Simulation summary

monoclinic HfO2 (space group P21/c), complex formed by a Nb-on-Hf substitution and an O vacancy (NbHf–VO), on O bonded to 4 Hf at 2.20 Å on average, magnetization 2 μB per cell at charge -1 and 1 μB per cell at charge -2 by DD-r2SCAN => double acceptor level (−1/−2) above Ev 5.98 eV, double acceptor level (−1/−2) below Ec 0.60 eV
antiferroelectric PbZrO3, Sn-on-Pb substitution (SnPb), at the 4g position with 4 O nearest neighbors at 2.50 Å on average by G₀W₀@r2SCAN + r2SCAN relaxation energies (remark: the host's gap is unsure; the carriers probably lie mostly on the host's atoms; not converged with the cell's size; not checked against measurements) => transition level (+2/0) above Ev 1.43 eV
beta-Ga2O3 (space group C2/m), P-on-O substitution (PO), energetically preferred configuration in each charge state by hybrid DFT (HSE06) (remark: its two charges lie on unlike sites or axes; not checked against measurements) => transition level (+1/−1) above Ev 3.15 eV, shift per unit pressure of the (+1/-1) defect level measured from the valence band edge, ET − EV -3 meV/GPa, pressure coefficient of EC − ε(+1/-1) 49 meV/GPa
3R-MoS2, In-on-Mo substitution (InMo) by hybrid DFT (HSE06) (remark: not checked against measurements) => acceptor level (0/−1) above Ev 0.35 eV, acceptor level (0/−1) below Ec 0.98 eV, double acceptor level (−1/−2) above Ev 0.81 eV, double acceptor level (−1/−2) below Ec 0.52 eV
baddeleyite (ZrO2), As-on-O substitution (AsO), at the 4e position, surrounded by 3 zirconium and 1 oxygen atoms averaging 2.21 Å away by DD-RSH-CAM (remark: an unsure finite-size correction; this method missed its lab check) => transition level (+5/+3) above Ev 2.94 eV, transition level (+5/+3) below Ec 3.34 eV
α-Si3N4, interstitial C atom (C(i)) by DD-RSH-CAM (remark: a lower state may be missing; this method missed its lab check) => double acceptor level (−1/−2) above Ev 3.99 eV, double acceptor level (−1/−2) below Ec 3.26 eV
cuprite (Cu2O), Sn-on-Cu substitution (SnCu) by hybrid DFT (HSE06) (remark: spin-orbit coupling matters here, and is left out) => donor level (+1/0) above Ev 1.28 eV, donor level (+1/0) below Ec 0.75 eV
zinc-blende InAs (space group F-43m), Ge on In's site by HSE06 + a hydrogenic model with r2SCAN's band mass (remark: spin-orbit coupling matters here, and is left out; this method missed its lab check) => donor level (+1/0) above Ev 0.43 eV, donor level (+1/0) below Ec 0.00 eV